Calculated properties

monoclinic HfO2(001) between TaN(001) electrodes, O atom (bonded to 2 Hf at 1.89 to 2.12 Å and 1 Ta at 2.22 Å; 3.1 Å from the defect's centre; 2.0 Å into the monoclinic HfO2(001) from the electrode's outer plane) at Cl on O's site (2.2 Å into the monoclinic HfO2(001) from the electrode's outer plane) in a stack by r²SCAN ΔSCF (remark: atoms' shifts narrowly missed their lab check; one small model of the interface; the stack has a lower, rebuilt form; the shift's zero is unsure by a few tenths of an eV) => core-level O 1s binding-energy shift (relative to the mean line 3 to 5.5 Å from the metal in the monoclinic HfO2(001) without the defect) 0.05 eV
amorphous In-Ga-Zn-O (In:Ga:Zn = 1:1:2), Ga atom (bonded to 4 O; 3.81 Å from the defect) at an O vacancy holding two H (charge +2; as one H on metal and a hydroxyl; the missing O was bonded to 1 Ga and 2 Zn; nearest metals Ga at 1.9 Å, Zn at 2.0 Å, Zn at 2.5 Å, Ga at 3.3 Å and Zn at 3.4 Å) by DFT-r2SCAN (remark: such values missed their lab check; a learned potential made the glass) => quadrupole coupling C_Q of ⁷¹Ga 10.0 MHz, field-gradient asymmetry η 0.15
amorphous In-Ga-Zn-O (In:Ga:Zn = 5:1:3), Zn atom (neighbours O at 1.90, 1.91, 2.02 and 2.04 Å; nearest metal Zn at 2.86 Å; 2.56 Å from the defect) at interstitial H (charge +1; as a hydroxyl; nearest metals Zn at 2.3 Å, Zn at 2.4 Å, Zn at 2.6 Å, In at 2.8 Å and Zn at 3.0 Å) by LAK on r²SCAN geometries (remark: such values missed their lab check; a learned potential made the glass) => quadrupole coupling C_Q of ⁶⁷Zn -21.1 MHz, field-gradient asymmetry η 0.61
H3O⁺-promoted hydrolysis of the Ge–O bond of the SiGe oxide model cluster Ge(OH)3-OSiH3 in water, no added explicit waters, c(etchant) = 1 mol dm⁻³, via an associative pathway by LC-ωPBE-D3(BJ)/SMD//B3LYP-D4 (remark: this method missed its lab check; the vibrations don't confirm a saddle; with so few waters the separated reactants lie too high, so the etchant seems too reactive) => Gibbs energy of the second transition state relative to the separated reactants (Ge-O breaks, 25 °C) 46.9 kJ/mol
normal spinel MgAl2O4, magnesium-site tungsten (WMg) by DD-RSH-CAM => distance from the W atom to its nearest neighbour, O (charge +1) 1.91 Å, displacement of the W atom from the lattice site (charge +1) 0.32 Å, distance from the W atom to its nearest neighbour, O (charge 0) 1.94 Å, displacement of the W atom from the lattice site (charge 0) 0.32 Å, distance from the W atom to its nearest neighbour, O (charge -2) 1.99 Å, displacement of the W atom from the lattice site (charge -2) 0.49 Å
Al3Ir (P63/mmc), free-standing (10-10) slab, 1.94 nm thick,, 16-atomic-layer slab, Al termination on both surfaces, 300 K, current ∥ [0001] by RPBE on rescaled r²SCAN geometries (remark: not checked against measurements; partly reconstructed from the ideal cut) => ballistic conductance per width (Fermi level shifted by -0.2 eV) 5.41 G₀/nm, ballistic conductance per width (Fermi level shifted by -0.1 eV) 5.21 G₀/nm, ballistic conductance per width (Fermi level shifted by +0.1 eV) 4.57 G₀/nm, ballistic conductance per width (Fermi level shifted by +0.2 eV) 4.48 G₀/nm
polar Pca2_1 Hf0.5Zr0.5O2(001) slab between two RuAl(110) electrodes held at the same potential, 8 cation planes thick, ordered alloy, CsCl-type RuAl strained to fit the film, abrupt single-domain model, polarization counted from cubic fluorite, with 1/2 O removed and 1/2 N added for each outermost cation at its top interface, polarized toward the top interface by LDA on r²SCAN+rVV10 geometries (remark: not checked against measurements) => shift of the top interface's electron barrier from the stoichiometric interface's -0.02 eV
polar orthorhombic (Pca21) Hf0.5Zr0.5O2 with Zn on 6.25% of the cation sites and W on 6.25% of the cation sites, mechanically free, single SQS configuration Hf14Zr14Zn2W2O64, uniform polarization flip, spacer layers turn polar and polar layers turn into spacers by r²SCAN+rVV10 (remark: not checked against measurements; another path to the same state is lower) => switching barrier 71.9 meV per formula unit
amorphous In-Ga-Zn-O (In:Ga:Zn = 2:1:3), Zn atom (bonded to 5 O at 2.00 to 2.25 Å), quenched sample no. 6, free of defects by HSE06 on r²SCAN geometries (remark: such values missed their lab check; a learned potential made the glass) => quadrupole coupling C_Q of ⁶⁷Zn 18.5 MHz
orthorhombic Sb2S3, sulfur-site germanium (GeS), 4c Wyckoff site, 3 Sb neighbors at an average of 2.75 Å, chemical potentials referenced to the elemental phases (Δμ_i = 0) by r²SCAN+rVV10 with HSE06 band edges (remark: not checked against measurements) => formation energy with Fermi level in mid gap 1.65 eV, most stable charge with Fermi level in mid gap 2 e
α-Al2O3 (R-3c), complex formed by aluminum-site hafnium and aluminum-site zirconium (HfAl–ZrAl), charge -1, spin 1/2, about C1 symmetry, nucleus: O with 3 Al at 1.83 to 2.12 Å and 1 Hf at 2.12 Å, 3.29 Å from the atom with the most spin by r²SCAN on HSE06 geometries => quadrupole coupling eQVzz/h of ¹⁷O 2.62 MHz, net spin on the atom (in its Voronoi cell) 0.049 electrons
pristine (001) facet of monoclinic-phase ZrO2, ordered monolayer of the alcohol C12H26O (R-OH → RO* + H*, R = dodecyl, H* on a surface anion), coverage 2.48 molecules nm⁻², 2 per surface cell by optB88-vdW on rev-vdW-DF2 geometries (remark: this kind of calculation missed its lab check; such changes were mostly too negative; the surface may rebuild to a lower form; includes a rearrangement of the surface) => change in work function on coating (the step in the vacuum level, with no band bending) -0.84 eV
gaseous SbCl3(OMe2), name: trichloro(dimethyl ether)antimony by ωB97M-V//ωB97X-D3(BJ) => Sb 5p share of the extra electron's orbital in the fragmented anion 76 %, Cl 3p share of the extra electron's orbital in the fragmented anion 21 %, root-mean-square radius of the extra electron's orbital in the fragmented anion 2.0 Å
H2O2/NH3 oxidation of the Ge-H bond in the SiGe cluster model GeH2(SiH3)-H, in water, 3 extra explicit H2O, preassociated etchant at 1 mol/L, concerted oxidation by ωB97M-V/SMD//B3LYP-D4 (remark: this method missed its lab check; probably too high, as this functional overestimates saddles with a long O-O bond) => electronic energy of the transition state relative to the separated reactants (Ge-O forms, H-O forms, Ge-H breaks, O-O breaks and H transfer) 115.1 kJ/mol
vacancy-mediated diffusion of substitutional Ti paired with a vacancy on the Al sublattice along the Σ3 (112)[1-10] symmetric tilt boundary of CsCl-type RhAl by DFT-r2SCAN (remark: not checked against measurements) => migration barrier (along [1-10]) 2.27 eV, migration barrier (along [11-1]) 2.87 eV, migration barrier in the easiest direction minus the bulk's -0.63 eV, migration barrier in the easiest direction minus the bulk's, plus the segregation energy -0.68 eV
aqueous conversion of [AsO(C2H3O2)2(OH)2]⁻ (trigonal bipyramidal, singlet, ligand bound by 2 carboxyl O) to [AsO2(C2H3O2)2]⁻ (tetrahedral, singlet, ligand bound by 2 carboxyl O), balanced by liquid water; ligand, in any protonation state: acetate by r²SCAN-D4/SMD//B3LYP-D4 with no outer waters (remark: not checked against measurements) => standard Gibbs energy change at 25 °C 18.5 kJ/mol
P-3m1 hexagonal La2O3 (11-20) film, free-standing, 8 cation layers, H2O adsorbed on both surfaces at 4 per 41 Å² each, indexed to lattice parameters 3.9, 3.9 and 6.1 Å by LDA on r²SCAN+rVV10 geometries (remark: not checked against measurements) => energy relative to the bulk hexagonal (P-3m1) phase and free H2O at 0 K -381.2 meV per cation
4H-SiC, complex formed by silicon-site boron and a carbon self-interstitial (B_{Si}–C_{i}), most stable geometry for each charge state by DFT-HSE06 (remark: not checked against measurements) => change in formation energy at a hydrostatic volume change of -1.5% (charge 0) 59 meV, change in formation energy at a hydrostatic volume change of +1.5% (charge 0) -59 meV, change in formation energy at -2% biaxial strain in the (001) plane (charge 0) 119 meV, change in formation energy at +2% biaxial strain in the (001) plane (charge 0) -203 meV, change in formation energy at -1% strain under uniaxial stress along [100] in the most favourable orientation (charge 0) -97 meV, change in formation energy at +1% strain under uniaxial stress along [100] in the most favourable orientation (charge 0) -103 meV
bixbyite Y2O3, calcium interstitial (Ca_{i}), ground-state configuration along the migration path by DFT-PBEsol (remark: not checked against measurements) => relaxation volume (charge +2, Fermi level at the valence band top) 10.5 Å³, relaxation volume (charge +2, Fermi level at the conduction band bottom) 18.7 Å³
the reaction Si2H6* + F* → SiH3SiH2* + HF* on Si/Ti-terminated C54-TiSi2(131) (axes a < b < c) by harmonic transition-state theory on rev-vdW-DF2 (remark: this method missed its lab check on barriers) => log10 of the forward rate constant in s⁻¹ (200 °C, per site at unit coverages) -9.3, log10 of the forward rate constant in s⁻¹ (300 °C, per site at unit coverages) -5.5, log10 of the forward rate constant in s⁻¹ (400 °C, per site at unit coverages) -2.8
C_O-H complex near the a-HfO2/a-InGa3Zn2O8 interface, 0.1 angstroms inside the HfO2 (amorphous) from interface 1 by TASK (remark: one site in one model; one charge is only metastable; includes a wider rearrangement of the stack; its depth differs with its charge; the same calculation in HSE06 missed its lab check) => transition level above valence band of amorphous InGa3Zn2O8 (+5/+4) 3.75 eV
MoPt2-type WPt2 by r²SCAN + Boltzmann transport (remark: this method missed its lab check) => phonon-limited resistivity at 673 K (along a) 20.7 μΩ cm, phonon-limited resistivity at 673 K (along b) 43.6 μΩ cm, phonon-limited resistivity at 673 K (along c) 82.6 μΩ cm, phonon-limited resistivity at 673 K (averaged over directions) 36.0 μΩ cm
gaseous P(NHMe)3, name: tris(methylamino)phosphine by ωB97M-V without VV10//ωB97X-D3(BJ) => dipole moment 1.34 D
near-interface O vacancy with incorporated H in the Si4O5N2/Si(001) stack, 1.5 angstroms inside the Si4O5N2 (amorphous) from interface 1 by DFT-HSE06 (remark: one site in one model; the passivant doesn't stay bonded at the defect; not checked against measurements) => passivation reaction energy (negative if exothermic) exchanging atoms with H2 molecules (Fermi level at mid-gap of Si) 0.29 eV